Formula, Space group, Method, Result
Rb2Zn2OSe2, C2/m, hybrid DFT (HSE06), density ρ 4.601 g/cc; ⟨d_NN⟩ 2.380 Å; a 12.38 Å; cell parameter along the b axis 4.100 Å; cell length c 7.899 Å; lattice parameter β (conventional cell) 121.1 °
BaP2, I41/amd, DFT (PBEsol), density ρ 4.611 g/cc; ⟨d_NN⟩ 2.602 Å; a 3.967 Å; cell length c 18.24 Å; d_avg (P site to first-shell neighbours) 2.250 Å
Cd4HgSSeTe3, Cm, DFT (r2SCAN), density ρ 5.984 g/cc; ⟨d_NN⟩ 2.689 Å; a 23.34 Å; cell parameter along the b axis 4.484 Å; cell length c 6.300 Å; lattice parameter β (conventional cell) 105.6 °
Ti2SnS3Se3, P3m1, r2SCAN+D3(BJ), density ρ 4.622 g/cc; ⟨d_NN⟩ 2.524 Å; a 3.562 Å; cell length c 17.90 Å; mean distance between the titanium site and the 6 closest atoms 2.528 Å
Sc2SnSb, R-3m, DFT (r2SCAN), density ρ 5.387 g/cc; ⟨d_NN⟩ 2.926 Å; a 4.009 Å; cell length c 21.95 Å; mean distance between the antimony site and the 6 closest atoms 2.902 Å
Lu2CuAl3, Cm, DFT (r2SCAN), density ρ 7.197 g/cc; ⟨d_NN⟩ 2.680 Å; a 10.14 Å; cell parameter along the b axis 4.387 Å; cell length c 6.871 Å; lattice parameter β (conventional cell) 131.7 °
WNiGa, P-62m, DFT (r2SCAN), density ρ 12.95 g/cc; ⟨d_NN⟩ 2.425 Å; a 6.176 Å; cell length c 3.637 Å; mean distance between the tungsten site and the 11 closest atoms 2.725 Å
BeCu2Br4, I-42m, DFT (r2SCAN), density ρ 4.540 g/cc; ⟨d_NN⟩ 2.269 Å; a 5.669 Å; cell length c 10.37 Å; mean distance between the bromine site and the 3 closest atoms 2.364 Å
Nb4Mn, I4/m, DFT (r2SCAN), density ρ 8.565 g/cc; ⟨d_NN⟩ 2.706 Å; a 7.217 Å; cell length c 3.176 Å; mean distance between the niobium site and the 14 closest atoms 2.972 Å
Al5N3PAs, Imm2, DFT (r2SCAN), density ρ 3.338 g/cc; ⟨d_NN⟩ 2.067 Å; a 3.473 Å; cell parameter along the b axis 3.474 Å; cell length c 23.33 Å; d_avg (Al site to first-shell neighbours) 2.080 Å
Zr2GeN, P6_3/mmc, DFT (r2SCAN), density ρ 7.043 g/cc; ⟨d_NN⟩ 2.421 Å; a 3.291 Å; cell length c 13.53 Å; mean distance between the zirconium site and the 3 closest atoms 2.278 Å
VNb, Cmmm, DFT (r2SCAN), density ρ 7.583 g/cc; ⟨d_NN⟩ 2.645 Å; a 3.202 Å; cell parameter along the b axis 4.673 Å; cell length c 4.211 Å; mean distance between the niobium site and the 8 closest atoms 2.739 Å
InZnAs2, P2/m, DFT (r2SCAN), density ρ 6.324 g/cc; ⟨d_NN⟩ 2.595 Å; a 4.408 Å; cell parameter along the b axis 3.812 Å; cell length c 5.413 Å; lattice parameter β (conventional cell) 107.7 °
Ag3TaS3Se, R3m, DFT (r2SCAN), density ρ 4.937 g/cc; ⟨d_NN⟩ 2.420 Å; a 8.755 Å; cell length c 10.33 Å; mean distance between the tantalum site and the 4 closest atoms 2.362 Å
ZnHg3Se4, R3m, DFT (r2SCAN), density ρ 7.349 g/cc; ⟨d_NN⟩ 2.588 Å; a 4.270 Å; cell length c 42.21 Å; mean distance between the selenium site and the 4 closest atoms 2.625 Å
Mg2HgO3, Cmcm, DFT (r2SCAN), density ρ 7.216 g/cc; ⟨d_NN⟩ 2.089 Å; a 4.562 Å; cell parameter along the b axis 13.66 Å; cell length c 4.391 Å; mean distance between the mercury site and the 6 closest atoms 2.342 Å